According to DFT (PBEsol), Bi substituting for Se in Zn2SSe (R3m) (25% Bi) has a cell length a of 3.901 Å, a c-axis lattice parameter of 19.71 Å, a mean dopant-site bond length (CN = 4) of 2.579 Å and a ΔV_atom/V_atom of 4.071 %.
At the DFT (PBE) level, a neutral vacancy on the Mo sublattice (site 1 of 2) in MoN (#194) (32 atoms per supercell) shows an average outward displacement of the defect's nearest neighbors of 0.032 Å and a maximum displacement of a host atom from its unrelaxed position of 0.181 Å.
At the DFT (PBE) level, the (110) face of BiNa (#123) (4.9 Å thick layer) shows a DOS within ~0.2 eV of EF of 0.338 states/eV per atom.
According to DFT-LDA, a free-standing 2D crystal of SiSSe (#156) (1-layer slab) (remark: doubtful) has an ionization energy of 5.92 eV.
At the r2SCAN meta-GGA level, a Se-for-N substitution (site 1 of 3) in Zr4CN3 (#10) (sublattice concentration 1/12) shows a DOS within ~0.4 eV of EF of 0.243 states/eV per atom.
According to DFT (PBEsol), ordered Hf0.5Ti0.5GeSi (#5) has an E_f of -0.55 eV per atom.
According to DFT-LDA, Li5NaCl4Br2 (#12) has a V/N of 17.7 Å^3/atom.
At the PBE+D3(BJ) level, a Ta-for-Nb substitution in Mo3NbSe8 (#187) (sublattice concentration 1/4) shows a DOS within ~0.4 eV of EF of 0.216 states/eV per atom.
At the DFT (PBEsol) level, a neutral Ru vacancy in Ru3RhAl4 (Im-3m) (32-atom cell) shows a DOS within ~0.4 eV of EF of 0.620 states/eV per atom.
At the SevenNet-0 (machine-learned potential) level, a neutral Mo antisite on the S site in a sheet of MoS2 (36-atom simulation cell, S-rich chemical potentials) shows a defect formation enthalpy ΔHf of 6.36 eV.
At the DFT (PBE) level, a neutral vacancy on the Si sublattice (site 1 of 8) in Si4CGe3 (#6) (32 atoms per supercell, pure elements as reference) shows a defect formation enthalpy ΔHf of 1.52 eV.
According to MACE-MPA-0 (machine-learned potential), the (010) face of Ni2Pd4Si3 (#38) (21.2 Å thick layer) has a surface energy per unit area of 1.69 J m⁻².